We ran r²SCAN on Mg4In4Sn5 [I4/m] and found that its Sn 5p orbital occupancy per atom is 2.8 and its DOS-weighted average of E − EF over occupied Sn 5p states is -3.11 eV. When La12InGe5 [Immm] is calculated with r²SCAN, the In 5p orbital occupancy per atom is 2.4, the DOS-weighted average of E − EF over occupied In 5p states is -1.02 eV, the Ge 4s orbital occupancy per atom is 1.3, the DOS-weighted average of E − EF over occupied Ge 4s states is -8.14 eV, the Ge 4p orbital occupancy per atom is 2.8 and the DOS-weighted average of E − EF over occupied Ge 4p states is -2.11 eV. We ran r²SCAN on Ba2AgAu3Al4 [P-4m2] and found that its Ba 5p orbital occupancy per atom is 6.0, its DOS-weighted average of E − EF over occupied Ba 5p states is -13.35 eV, its Ag 4d orbital occupancy per atom is 9.8, its DOS-weighted average of E − EF over occupied Ag 4d states is -5.41 eV, its Au 5d orbital occupancy per atom is 9.6 and its DOS-weighted average of E − EF over occupied Au 5d states is -5.11 eV. When C10H17N3O6 [P-1] is calculated with r²SCAN+rVV10, the N 2p orbital occupancy per atom is 2.0 and the band center ε_2p − E_VBM of occupied N states is -7.89 eV. When Li2HgZnF8 [C2/m] is calculated with r²SCAN, the Hg 5d orbital occupancy per atom is 9.4, the DOS-weighted average of E − EF over occupied Hg 5d states is -5.70 eV, the Zn 3d orbital occupancy per atom is 9.7, the DOS-weighted average of E − EF over occupied Zn 3d states is -4.55 eV, the F 2p orbital occupancy per atom is 5.7 and the DOS-weighted average of E − EF over occupied F 2p states is -2.55 eV. When Ti2IrB2 [P4/mbm] is calculated with r²SCAN, the Ti 3d orbital occupancy per atom is 2.8, the DOS-weighted average of E − EF over occupied Ti 3d states is -2.87 eV, the Ir 5d orbital occupancy per atom is 7.8, the DOS-weighted average of E − EF over occupied Ir 5d states is -4.12 eV, the B 2p orbital occupancy per atom is 2.7 and the DOS-weighted average of E − EF over occupied B 2p states is -4.02 eV. We ran r²SCAN+rVV10 on Ac2NTeF [I-4m2] and found that its Te 5s orbital occupancy per atom is 1.6, its band center ε_5s − E_VBM of occupied Te states is -10.33 eV, its Te 5p orbital occupancy per atom is 4.5, its band center ε_5p − E_VBM of occupied Te states is -1.99 eV, its F 2p orbital occupancy per atom is 5.2 and its band center ε_2p − E_VBM of occupied F states is -7.22 eV. When BaAg2Al3 [P6/mmm] is calculated with r²SCAN, the Ba 5p orbital occupancy per atom is 6.0, the DOS-weighted average of E − EF over occupied Ba 5p states is -13.27 eV, the Ag 4d orbital occupancy per atom is 9.8, the DOS-weighted average of E − EF over occupied Ag 4d states is -5.45 eV, the Al 3p orbital occupancy per atom is 2.6 and the DOS-weighted average of E − EF over occupied Al 3p states is -2.79 eV.